Simulation summary

B4AsPSb2 in R3m, 1 + 1 superlattice by revPBE → effective mass of electrons 0.32 m₀
NaLiSb2Se4 in P21/m, #11, superlattice with a 2 + 2 repeat by DFT-r2SCAN (remark: doubtful: differences from other cells or methods may come from unequal k-meshes, smearings or other settings) → effective mass of electrons 0.09 m₀
Al3Ga3P4As2 in Cm, 1 + 1 superlattice by PBEsol+D3(BJ) (remark: doubtful) → effective mass of electrons 0.28 m₀
CdMgZn2S4 in P3m1, #156 by DFT (LDA) → effective mass of electrons 0.17 m₀
SiGeTeS3 in P1, #1, superlattice with a 1 + 1 repeat by DFT-PBE → effective mass of electrons 0.85 m₀
BaPbTi2O6 in Pmc21, #26, superlattice with a 2 + 2 repeat by GLLB-SC → effective mass of electrons 0.94 m₀
BaSrMg4Bi4 in P-3m1, #164, superlattice with a 1 + 1 repeat by DFT-PBEsol → effective mass of electrons 0.04 m₀
tetragonal PTO by revTPSS (remark: doubtful) → effective mass of electrons 1.03 m₀
In2GaAlO6 in R3 by vdW-DF-cx → effective mass of electrons 0.22 m₀
Sn2SSe in Pmn21 by rVV10 → effective mass of electrons 0.19 m₀
BaSrTiSnO6 in P4mm, #99, superlattice with a 1 + 1 repeat by DFT (LDA) (remark: doubtful) → effective mass of electrons 0.62 m₀
GaAlAsP in Pmm2, 3 + 3 superlattice by DFT-PBEsol (remark: doubtful) → effective mass of electrons 0.16 m₀
MgCdO2 in P-4m2, #115 by WC → effective mass of electrons 0.20 m₀
SiGeC6 in P-4m2, 1 + 1 superlattice by DFT-PBEsol → effective mass of electrons 0.47 m₀
In3Ga3P5As in Cm, 1 + 1 superlattice by DFT-PBEsol → effective mass of electrons 0.06 m₀
Sc2InN3 in Immm, #71 by DFT (LDA) → effective mass of electrons 0.41 m₀
BaSrO4 in Pmmn, #59, superlattice with a 2 + 2 repeat by PBE+D3 → effective mass of electrons 0.58 m₀
In2GaAlSb2As2 in P-4m2, 4 + 4 superlattice by DFT-r2SCAN → effective mass of electrons 0.04 m₀
ZrSnSe2S2 in P3m1, 4 + 4 superlattice by PBE+D3(BJ) (remark: doubtful: the gap is so narrow that the bands may be inverted) → effective mass of electrons 0.47 m₀
Zn2SeTe in P3m1 by DFT-PBEsol → effective mass of electrons 0.09 m₀
Sr2ZrTiO6 in P4/mmm, #123, superlattice with a 1 + 1 repeat by PBEsol+U (remark: doubtful) → effective mass of electrons 0.72 m₀
α-cristobalite aluminium phosphate by DFT-PBE → effective mass of electrons 0.52 m₀
AlGaAs2 in P3m1, #156, superlattice with a 4 + 4 repeat by DFT-PBEsol → effective mass of electrons 0.13 m₀
W2S3Se in P3m1, #156 by PBE+D3(BJ) → effective mass of electrons 0.49 m₀